## C17H16OS [#2]
r2SCAN+rVV10 shifted to the HSE06 gap results
static refractive index n(0): 1.78
high-frequency dielectric constant: 3.16
index of refraction at 589 nm: 1.82
birefringence in the long-wavelength limit: 0.162
optical anisotropy Δn (589 nm): 0.178
Abbe number (νd): 28